DFT results

At the HSE03 level, zinc-blende SnC in F-43m shows a computed band gap of 1.38 eV. According to LDA, L12 Cu3Au (remark: doubtful) has a mean Fermi speed of 9.022 10⁵ m/s.